DFT results

Within r²SCAN, Li2Ba2ZrSe4S (Cm) is found to have a formation enthalpy of -1.90 eV per atom.
Tl5Br3I2 (C2/m, No. 12) was studied in GGA-PBEsol, where its formation enthalpy equals -0.82 eV per atom.